DFT results

formula, system, theory, remark, result
a-InGaZnO (In:Ga:Zn = 1:4:1), "Ga atom (neighbours O at 1.82, 1.82, 1.89 and 1.93 Å; nearest metal Ga at 2.99 Å; 2.37 Å from the defect) at interstitial H (charge +1; as a hydroxyl; nearest metals Ga at 2.3 Å, Ga at 2.4 Å, Ga at 2.7 Å, Ga at 3.0 Å and Ga at 3.0 Å)", DFT-r2SCAN, "not checked against measurements; a learned potential made the glass; without the cell's charged background, about 0.2 eV higher per unit of positive charge; with the core hole its sign may differ", initial-state gallium 1s core-electron binding energy minus its mean value in the film without defects 0.33 eV; initial-state Ga 1s core-level binding energy shift relative to the same atom in the defect-free structure 0.33 eV
"(Mg, Sn) co-doped layered hexagonal GaN with 8.33% Mg and 8.33% Sn on the cation sites, layers held flat", "fully relaxed, single Ga40Mg4Sn4N48 SQS", r²SCAN+rVV10, -, effective coordination number of N 3.7; mean N bond length 1.968 Å